MgB₅₀C₂ (P4̄) | r2SCAN meta-GGA | ρ_calc: 2.52 g cm⁻³ | cohesive energy: 6.21 eV atom⁻¹
GeMoO4 (P-421m) | r2SCAN meta-GGA | ρ_calc: 6.27 g cm⁻³ | decomposition energy ΔEd (compound minus competing phases): 53 meV per atom | cohesive energy: 5.39 eV atom⁻¹ | N(EF): 0.06 per eV per atom
Sb₂SiS₆ (Fdd2) | r2SCAN meta-GGA | E_form: -0.4 eV atom⁻¹
WCoNi2 (Pmmn) | r2SCAN meta-GGA | compression modulus: 255 GPa